{"compound": "InSb5Se4Te5", "space_group": "Cm", "method": "MACE-MPA-0+D3(BJ) (machine-learned potential)", "Voigt–Reuss–Hill shear modulus [GPa]": 14.86, "VRH-averaged elastic modulus E [GPa]": 38.57, "Poisson's ratio νH in the Hill approximation": 0.297}
{"compound": "ZrRuAl (10-10)", "space_group": "P-62m, #189", "system": "21.0 Å film", "method": "r2SCAN meta-GGA", "WF [eV]": 3.90}
{"compound": "ordered GaGeTe0.5S0.5", "space_group": "P2/m, #10", "method": "PET-OMat-S+D3(BJ) (machine-learned potential)", "Voigt–Reuss–Hill shear modulus [GPa]": 25.16, "VRH-averaged elastic modulus E [GPa]": 62.07, "highest zone-center phonon frequency of the computed cell [cm^-1]": 301.6, "Poisson's ratio νH in the Hill approximation": 0.233}
{"compound": "VIr2Al8 (001)", "space_group": "Immm, #71", "system": "16.6 Å film", "method": "HISS+SOC", "N(E) within ~0.2 eV of EF [states/eV per atom]": 0.228}
{"compound": "ordered Ta0.5Nb0.5SiP", "space_group": "P4mm, #99", "system": "neutral Ta vacancy defect (Vac_{Ta}), 24-atom cell", "method": "r2SCAN meta-GGA", "mean outward displacement of first-shell atoms from the defect site [Å]": -0.006, "maximum host-atom displacement [Å]": 0.148}
{"compound": "SrZnO2 (11-20)", "space_group": "R-3m, #166", "system": "5.7 Å film", "method": "DFT-LDA", "remark": "doubtful: it includes the strain energy of another functional's geometry", "surface energy γ [J m-2]": 0.65}
{"compound": "In5NP4", "space_group": "I-4, #82", "system": "neutral antisite In on the P sublattice (In_{P}), 30-atom cell, from the pure elements", "method": "PET-OMat-S (machine-learned potential)", "formation energy [eV]": 2.36}
{"compound": "Co3Ni (100)", "space_group": "Pmmn, #59", "system": "7.9 Å film", "method": "mBEEF", "net magnetic moment μ [μ_B/atom]": 1.52}
{"compound": "BaZnP (110)", "space_group": "C2/m, #12", "system": "11.7 Å film", "method": "r2SCAN meta-GGA", "average nearest-neighbor distance ⟨dNN⟩ [Å]": 2.669, "extent of the slab's atomic coordinates along the surface normal [Å]": 10.60, "shortest interatomic distance [Å]": 2.356}
{"compound": "MgSiPAs", "space_group": "Cc, #9", "method": "HISS", "average electron effective mass [mₑ]": 0.33}
{"compound": "AgCuIn2Sn2S8", "space_group": "Imm2, #44", "method": "HSE06 hybrid DFT", "calculated largest eigenvalue gap in the neighborhood of the Fermi level [eV]": 1.440, "calculated E_LUMO − E_HOMO [eV]": 1.440}
{"compound": "Cu3Ag3Al2", "space_group": "Pmm2, #25", "method": "EAM (force field)", "average volume per atom [Å³ per atom]": 15.4}
{"compound": "Mo3Ir", "space_group": "Pm-3n", "system": "Ga substituting for Ir, 1 in 8", "method": "AM05", "remark": "doubtful: it includes the strain energy of another functional's geometry", "ΔE_sub [eV]": -0.40}
{"compound": "CrFeCo2", "space_group": "I-4m2", "system": "(100) surface, 3.5 Å film", "method": "GGA-PBEsol", "WF [eV]": 4.26}
{"compound": "Sc2SnAs", "space_group": "R-3m, #166", "system": "Lu on the Sc site (Lu_{Sc}), 1 in 14", "method": "r2SCAN meta-GGA", "a [Å]": 3.795, "lattice parameter c [Å]": 22.03, "average of the 3 shortest interatomic distances from the doping site [Å]": 2.794, "atomic volume change ΔΩ/Ω0 [%]": 0.742}
{"compound": "Sc4TiSb5 (001)", "space_group": "I4/mmm, #139", "system": "14.4 Å film", "method": "GGA-PBEsol", "surface energy γ [J m-2]": 0.61}
{"compound": "Sn2Si4GeC", "space_group": "Pm", "method": "GGA-PBEsol", "N(E) within ~0.4 eV of EF [states/eV per atom]": 0.169, "mixing energy relative to Sn2Ge5C and Sn2Si5C in the Pm structure [meV/atom]": -8.176}
{"compound": "MgCuO2", "space_group": "P4/mmm, #123", "method": "RPA@r2SCAN", "mixing energy relative to MgO and CuO in the Fm-3m structure [meV/atom]": -1.364}
{"compound": "MgIn2SnAs4", "space_group": "I-42m, #121", "system": "Ag on the Mg site (Ag_{Mg}), 1 in 5", "method": "r2SCAN meta-GGA", "ΔE_sub [eV]": 2.24}
{"compound": "Co3Ru3Ge2Si", "space_group": "P-62m, #189", "method": "GGA-PBEsol", "N(E) within ~0.4 eV of EF [states/eV per atom]": 1.125, "spin polarization near the Fermi level [%]": -42.69, "maximum site-projected spin moment [Bohr magnetons]": 1.380}
{"compound": "LaCuO3", "space_group": "P2_1/c, #14", "system": "neutral O vacancy defect (Vac_{O}) (site 3 of 3), 40-atom cell", "method": "HSE06 hybrid DFT", "calculated E_LUMO − E_HOMO [eV]": 1.477}
{"compound": "ordered In0.625Ga0.375Se", "space_group": "P3m1, #156", "system": "Zn on the In site (Zn_{In}) (site 5 of 5), 1 in 15", "method": "r2SCAN+D4", "remark": "doubtful", "net μ_spin per cell [Bohr magnetons]": 0.125, "maximum site-projected spin moment [Bohr magnetons]": 0.015}
{"compound": "W5Ag3", "space_group": "Immm", "system": "(010) surface, 11.3 Å film", "method": "r2SCAN meta-GGA", "N(E) within ~0.2 eV of EF [states/eV per atom]": 0.815}
{"compound": "RbClF (110)", "space_group": "I4/mmm, #139", "system": "8.4 Å film", "method": "vdW-DF-cx", "calculated direct gap Eg,dir [eV]": 2.806}